{"compound": "NMe3 adsorbed on bare Cu(111)", "system": "coverage 1.14 per nm², intact", "method": "r²SCAN+rVV10", "remark": "this method missed its lab check", "adsorption energy (negative if bound) [eV]": -1.04}
{"compound": "amorphous Ga-Zn oxide (Ga:Zn = 1:1)", "system": "Ga atom (neighbours O at 1.83, 1.86 and 1.89 Å; H at 1.58 Å; nearest metal Zn at 2.98 Å; 1.58 Å from the defect) at an O vacancy holding one H (charge -1; as H on metal; the missing O was bonded to 2 Ga and 1 Zn; nearest metals Ga at 1.9 Å, Zn at 1.9 Å, Ga at 2.4 Å, Zn at 3.2 Å and Ga at 3.3 Å)", "method": "LAK ΔSCF on r²SCAN geometries", "remark": "not checked against measurements; a learned potential made the glass; metals trap two of the electrons, and in HSE06 such forms are almost never as stable as charge +1; without the cell's charged background, about 0.2 eV higher per unit of positive charge", "core-level Ga 2p binding-energy shift (relative to its element's mean in the defect-free film) [eV]": -0.24}
{"compound": "Pca2₁ ZrO2 with 3.12% Nb on cation sites and 1.56% N on anion sites", "system": "zero stress, single Zr31NbO63N SQS, homogeneous polarization switching via Pbcm, O ions crossing the cation planes", "method": "r²SCAN+rVV10", "mean travel of the anions relative to the cations [Å]": 0.691, "effective charge of an anion over its travel [e]": -2.02}
{"compound": "bromine transfer from adsorbed SiBr2 to the Si-terminated TiSi(210) surface (b < c < a setting) to form adsorbed SiBr", "method": "rev-vdW-DF2", "Br-Si distance in the transition state (breaking bond) [Å]": 3.13, "magnitude of the transition state's imaginary frequency (rigid slab) [cm-1]": 75, "net Bader charge on the adsorbate in the transition state [e]": -0.79, "zero-point correction to the forward barrier [eV]": -0.01}
{"compound": "amorphous ternary oxide containing indium and gallium in a mole ratio of 1 to 1", "system": "In atom (bonded to 6 O at 2.10 to 2.48 Å), no defects, quench #3", "method": "r2SCAN meta-GGA", "remark": "such values missed their lab check, which had only other elements; a learned potential made the glass; the sign means little, as η is near 1", "quadrupole coupling C_Q of ¹¹⁵In [MHz]": -183, "field-gradient asymmetry η": 0.91}
{"compound": "TaO(OH)3(H2O)2(aq) + H⁺ + HCO3⁻ = Ta(HCO3)(OH)4(H2O)(aq) + H2O", "system": "ligand, in any protonation state: carbonate", "method": "PBE0-D3(BJ)/SMD//B3LYP-D4 with no outer waters and a literature proton hydration energy", "remark": "not checked against measurements, and ωB97M-V/SMD's mean absolute error on binding constants is 8.1 log units", "log10 of the equilibrium constant at 25 °C": 9.4}
{"compound": "electron-attachment-induced CO loss from gas-phase SnF4(CO) giving SnF4⁻", "method": "r²SCAN-D4//ωB97X-D3(BJ)", "remark": "not checked against measurements", "thermochemical threshold energy at 0 K [eV]": -2.26}
{"compound": "gas-phase formation of Pt(C2H5)(CH3)(CO)2 and Zn(C2H5)(CH3) from Pt(CH3)2(CO)2 and Zn(C2H5)2 via ligand exchange", "method": "CCSD(T)//ωB97X-D3(BJ)", "remark": "not checked against measurements", "reaction enthalpy at 298 K [kJ/mol]": -11.9}
{"compound": "N at the coincidence interface of Mo(110) with N-terminated TiN(111)", "system": "solute coverage 1 atom per 0.98 nm², 14:13 coincidence cell, 0.8° rotation, TiN strained 0.2% and -2.7%", "method": "DFT (PBEsol)", "remark": "not checked against measurements; an idealized interface, with no sites tried inside the TiN", "segregation energy from an interstitial site in bulk Mo (negative if bound) (most stable site) [eV]": -1.69}
{"compound": "Pt(CH2CHCH2)(CH2CCH2)(a) → Pt(CH2CHCH2)(a) + CH2CCH2(a) on the platinum (111) surface", "method": "rev-vdW-DF2", "remark": "this method missed its lab check; the saddle has no imaginary mode on a rigid slab", "activation barrier from the adsorbed reactant [eV]": 0.31}
{"compound": "gaseous GeF2Br2⁺", "system": "doublet, cation of: dibromodifluorogermane", "method": "ωB97X-D3(BJ)", "zero-point energy [eV]": 0.186, "lowest harmonic wavenumber [cm-1]": 110, "highest harmonic wavenumber [cm-1]": 840}
{"compound": "diamond cubic elemental silicon", "space_group": "Fd-3m", "system": "complex formed by a carbon substitutional and a gold substitutional (CSi–AuSi), total magnetization (μB): 0 for q = +1, 1 for q = 0", "method": "HISS + one-dimensional multiphonon theory with HSE06 coupling", "remark": "such values missed their lab check badly, and real capture can be far faster", "direct multiphonon capture cross-section at 300 K (hole capture at charge 0) [cm²]": 5.5e-16}
{"compound": "ZnInGaO4", "space_group": "R3m", "system": "vacancy on O's site, ordered model, (1 Ga + 3 In)-coordinated O site, charge +2, no free-carrier scattering, 1e20 defects/cm³", "method": "HSE06 (partly with r²SCAN force constants) + T-matrix and Boltzmann transport", "remark": "the same calculation in r2SCAN missed its lab check on dopants that give free carriers; the defect's scattering is probably a little low; the real, disordered material conducts heat much less well; a lower structure may have been missed; this charge state may not be the stable one", "mean phonon-defect scattering rate (0.5 THz) [ns⁻¹]": 0.021, "mean phonon-defect scattering rate (1 THz) [ns⁻¹]": 0.36, "mean phonon-defect scattering rate (1.5 THz) [ns⁻¹]": 1.9, "mean phonon-defect scattering rate (2 THz) [ns⁻¹]": 8.3, "mean phonon-defect scattering rate (3 THz) [ns⁻¹]": 62, "mean phonon-defect scattering rate (4 THz) [ns⁻¹]": 78}
{"compound": "Si–N bond-breaking reaction between NH2O⁻ and a cluster mimicking silicon nitride (Si(NHSiH3)3-NH2) under aqueous conditions", "system": "3 extra explicit H2O, [etchant] = 1 M, associative pathway", "method": "ωB97M-V/SMD//B3LYP-D4", "remark": "this method missed its lab check; a lower path may exist; ωB97M-V's Si-N barriers are far below those from measured etch rates", "Gibbs energy barrier at 25 °C (largest rise from the reactants or any minimum reached first) [kJ/mol]": 65.0, "log10 of the Eyring rate per bond in s⁻¹ (25 °C, 1 mol/L of etchant)": 1.4, "log10 of the second-order Eyring rate constant per bond in L mol⁻¹ s⁻¹ (25 °C, dilute limit)": 1.4}
{"compound": "gaseous AlF3(C2H4)", "system": "name: (ethylene)trifluoroaluminium", "method": "PBE0-D3(BJ)//ωB97X-D3(BJ)", "remark": "not checked against measurements", "vertical ionization energy [eV]": 12.19, "adiabatic ionization energy (the cation is in loosely held pieces) [eV]": 10.50, "adiabatic electron affinity (the anion is rearranged) [eV]": 1.51, "anion vertical detachment energy (the anion is rearranged) [eV]": 2.86}
{"compound": "interstitial H near the interface of pseudomorphic Al0.25Ga0.75N on GaN(0001)", "system": "2.7 Å into the GaN from interface 1, the Ga face, (0001), of GaN against Al0.25Ga0.75N, bonded to 1 Ga + 1 N at charge +1, bonded to 3 Ga at charge -1", "method": "HISS", "remark": "one site in one model; one charge is only metastable; the same calculation in HSE06 missed its lab check", "transition level above valence band of GaN (+1/0) [eV]": 4.26}
{"compound": "zinc-blende InAs", "space_group": "F-43m", "system": "Ag on In's site", "method": "DD-RSH-CAM", "remark": "this charge state isn't settled", "distance from the Ag atom to its nearest neighbour, As (charge 0) [Å]": 2.54, "displacement of the Ag atom from the lattice site (charge 0) [Å]": 0.06, "distance from the Ag atom to its nearest neighbour, As (charge -1) [Å]": 2.54, "displacement of the Ag atom from the lattice site (charge -1) [Å]": 0.04}
{"compound": "gas-phase electron-impact dissociative ionization CF3OCH3 + e⁻ → CH3⁺ + CF3O + 2e⁻", "system": "parent molecule: methyl trifluoromethyl ether", "method": "CCSD(T)//ωB97X-D3(BJ)", "thermochemical threshold energy at 0 K [eV]": 13.93}
{"compound": "reaction CHCCHC* + O* → CCHCC* + OH* on the Ir(211) surface", "method": "RPBE//rev-vdW-DF2", "remark": "not checked against measurements", "reaction energy (each species adsorbed separately) [eV]": 0.46}
{"compound": "Al2Lu", "space_group": "Fd-3m", "system": "lutetium-on-aluminum antisite (LuAl)", "method": "LAK + defect scattering theory", "remark": "not checked against measurements", "residual resistivity in the dilute limit [μΩ cm per at.%]": 36.4}
{"compound": "clean NiSi(010) slab (Miller indices referred to the Pnma cell with b shortest)", "system": "Mo atom (bonded to 5 Cl, and to 2 Si of the surface) of intact adsorbed MoCl5, θ = 0.89 nm⁻²", "method": "r²SCAN+rVV10", "remark": "the thin slab distorts; the surface is metastable, as it has a lower form; partly dissociated, with a bond stretched by over 18%; at best metastable, as a reacted form is lower", "shortest bond length Mo-Cl [Å]": 2.30, "longest bond length Mo-Cl [Å]": 2.66, "shortest bond length Mo-Si (to the surface) [Å]": 2.54, "longest bond length Mo-Si (to the surface) [Å]": 2.90, "height above the adsorbate-free surface's top heavy atom [Å]": 1.9}
{"compound": "GaN(0001), with three Cl for every four top Ga atoms", "system": "etch step *GaCl2 + *N + HF(g) + HF(g) → *GaCl2-F + *N-H + HF(g) (HF splitting its H-F bond over GaCl2 and N, with a second HF as the proton's relay), periodic surface cell, 1.05 nm² in area", "method": "RPBE//r²SCAN+rVV10", "remark": "not checked against measurements; a higher saddle may lie on the way; other bonds change too; the polar slab has an unscreened field; the product isn't quite the equation's; the saddle covers only a later part of the step; the saddle covers only part of the step", "reverse barrier (from an intermediate) [eV]": 0.79}
{"compound": "dissociative ionization of gaseous GaH2(NiPr2) to GaH2⁺ + NiPr2 + 2e⁻ by electron impact", "method": "PBE0-D3(BJ)//ωB97X-D3(BJ)", "remark": "not checked against measurements", "thermochemical threshold energy at 0 K [eV]": 10.28}
{"compound": "dissociative electron capture by gaseous GeF3I to give GeF3⁻ and atomic iodine", "method": "r²SCAN-D4//ωB97X-D3(BJ)", "remark": "not checked against measurements", "thermochemical threshold energy at 0 K [eV]": -0.92}
{"compound": "gas-phase dissociative electron attachment e⁻ + Si(NMe2)(OH) → Si(NMe2) + OH⁻", "method": "PBE0-D3(BJ)//ωB97X-D3(BJ)", "remark": "not checked against measurements", "thermochemical threshold energy at 0 K [eV]": 3.37}
{"compound": "Sb_ad on free-standing ML InSe", "method": "r²SCAN+rVV10", "remark": "such values missed their lab check", "transition level above valence band (+2/+1) [eV]": -0.39, "transition level below conduction band (+2/+1) [eV]": 2.46, "transition level relative to the vacuum level (+2/+1) [eV]": -6.66, "transition level above valence band (+1/0) [eV]": 1.11, "transition level below conduction band (+1/0) [eV]": 0.96, "transition level relative to the vacuum level (+1/0) [eV]": -5.16}
{"compound": "Ga(NMe2)3 adsorbed on bare wurtzite ZnO(10-10)", "system": "associative (non-dissociative) adsorption at 0.75 nm⁻²", "method": "rev-vdW-DF2//r²SCAN+rVV10", "remark": "not checked against measurements; counts from the monomer, though the vapour can be largely dimers", "adsorption energy (negative if bound) [eV]": -2.92}
{"compound": "amorphous SiO2 surface with 1.4 free OH/nm²", "system": "etch step (*O)2SiF2 + HCl(g) → (*O)SiClF2 + *OH (HCl breaking the Si-O back bond; once the site has reacted with 1 HF), reacting Si: initial d(Si-F) = 1.58, 1.58 Å, d(Si-O) = 1.59, 1.60 Å, 1.60 Å bond broken, 1.45 nm² supercell", "method": "transition-state theory on rev-vdW-DF2//r²SCAN+rVV10", "remark": "r2SCAN+rVV10 missed its lab check on barriers; one patch of a glass that a learned potential made; one site of one small amorphous model; the surface is metastable, as it has a lower form", "log10 of the rate of crossing the barrier in s⁻¹ (from the gas at 1 Torr, per free site, 25 °C)": -11.6, "log10 of the rate of crossing the barrier in s⁻¹ (from the gas at 1 Torr, per free site, 250 °C)": -5.7, "log10 of the rate of crossing the barrier in s⁻¹ (from the gas at 1 Torr, per free site, 600 °C)": -2.4, "log10 of the rate constant of crossing the barrier in s⁻¹ (from the adsorbed state, 25 °C)": -6.8, "log10 of the rate constant of crossing the barrier in s⁻¹ (from the adsorbed state, 250 °C)": 1.0, "log10 of the rate constant of crossing the barrier in s⁻¹ (from the adsorbed state, 600 °C)": 5.1}
{"compound": "HF-assisted hydrolysis of the Si–N bond in the silicon nitride cluster model Si(NHSiH3)2F-NHSiH3 in aqueous solution", "system": "3 extra explicit H2O, [etchant] = 1 M, associative pathway", "method": "B3LYP-D4/C-PCM", "remark": "this method missed its lab check; ωB97M-V's Si-N barriers are far below those from measured etch rates", "Gibbs energy rise at 25 °C (between the two points that set ωB97M-V's barrier) [kJ/mol]": 53.8}
{"compound": "Br_Se in free-standing monolayer GaSe", "method": "r²SCAN+rVV10", "remark": "a lower bound, as the guest's own compounds aren't counted; not checked against measurements", "formation energy when neutral (Ga-rich, with Br from solid Br) [eV]": 0.19, "formation energy when neutral (Se-rich, with Br from solid Br) [eV]": 1.45}
{"compound": "amorphous ternary oxide containing gallium and zinc in a mole ratio of 5 to 1", "system": "O atom (bonded to 2 Ga and 1 Zn; 3.58 Å from the defect) at an O vacancy (charge +2; the missing O was bonded to 1 Ga and 2 Zn; nearest metals Ga at 2.3 Å, Zn at 2.9 Å, Ga at 2.9 Å, Zn at 2.9 Å and Ga at 3.3 Å)", "method": "r2SCAN meta-GGA", "remark": "not checked against measurements; a learned potential made the glass; without the cell's charged background, about 0.2 eV higher per unit of positive charge; with the core hole its sign may differ", "initial-state O 1s binding-energy shift (relative to its element's mean in the defect-free film) [eV]": -0.40, "initial-state O 1s binding-energy shift (relative to the same atom without the defect) [eV]": 0.07}
{"compound": "Ga2O3 in the amorphous state", "system": "O vacancy (charge +1; the missing O was bonded to 3 Ga; nearest metals Ga at 1.7 Å, Ga at 1.8 Å, Ga at 2.1 Å, Ga at 3.1 Å and Ga at 3.1 Å)", "method": "LAK on r²SCAN geometries", "remark": "not checked against measurements; a learned potential made the glass; this form is never the stable one in HSE06", "standard deviation of the whole ESR pattern from In, Ga and H hyperfine splittings [mT]": 102.8, "standard deviation of the whole ESR pattern from In, Ga and H hyperfine splittings (without the nucleus that adds most) [mT]": 12.5, "participation ratio of the spin (as a share of a cell of about 180 atoms)": 0.033}